Calculated properties

Q: What does DFT (PBEsol) give for 10H-ZnS [P63mc] (-1.5% biaxial strain in the (11-20) plane)?
A: The strain-induced change in total energy is 3.728 meV per atom and the average in-plane stress (tensile positive) is -2.071 GPa.

Q: What does OFR2 give for full-Heusler AlFe2Nb (biaxial ε_∥ = -1%, (110) plane)?
A: The strain-induced change in total energy is 4.186 meV per atom and the average in-plane stress (tensile positive) is -4.969 GPa.

Q: What does WC give for W2InCsO8 [#164] ((10-10)-plane biaxial strain: -3%, cell clamped out of plane)?
A: The strain-induced change in total energy is 7.608 meV per atom and the average in-plane stress (tensile positive) is -2.153 GPa.

Q: What does GFN1-xTB (tight binding) give for AlGaIn2P4 [#6] (-1% uniaxial strain parallel to [010])?
A: The strain-induced change in total energy is 0.633 meV per atom and the uniaxial tensile stress (negative in compression) is -0.869 GPa.

Q: What does rVV10 give for Mo2WS4Te2 [#8] (+2% strain along the [010] axis, no transverse cell relaxation)?
A: The strain-induced change in total energy is 4.290 meV per atom and the uniaxial tensile stress (negative in compression) is 3.169 GPa.

Task: estimate the r2SCAN meta-GGA result for baddeleyite-type hafnium oxide ([001], [010] shear strain component = +3.38%).
Answer: strain-induced change in total energy 4.144 meV per atom and shear stress component 3.386 GPa

Task: estimate the HSE06 hybrid DFT result for Y3MgN [#221] (biaxial ε_∥ = -1.5%, (001) plane).
Answer: strain-induced change in total energy 4.156 meV per atom and average in-plane stress (tensile positive) -2.193 GPa

Task: estimate the PET-OMat-S (machine-learned potential) result for A15 AuNb3 (biaxial ε_∥ = +3%, (111) plane).
Answer: strain-induced change in total energy 9.602 meV per atom and average in-plane stress (tensile positive) 3.606 GPa